{"compound": "exchange reaction ZrH₂F₂(g) + AlH₃(g) → ZrH₃F(g) + AlH₂F(g)", "method": "ωB97X-D3(BJ)", "d(Zr–H) of the new bond in the first product [Å]": 1.85, "BO_Mayer(Zr–H) of the new bond in product 1": 0.96, "Hirshfeld atomic charge of zirconium in product 1 [e]": 0.79, "new Al–F bond length in the second product [Å]": 1.66, "Mayer bond index for the Al-F bond formed in the second product": 1.08, "charge on the aluminum centre in the second product by Hirshfeld partitioning [e]": 0.61}